one CO molecule on suspended single-layer h-BN with a tetravacancy (one N plus its three neighbors) whose 6 edge atoms are substituted with O (at the transition state for passing through) was studied in r²SCAN+rVV10, where its theoretical gap between the filled and empty levels at Γ (in a periodic sheet of 68 atoms) equals 5.41 eV.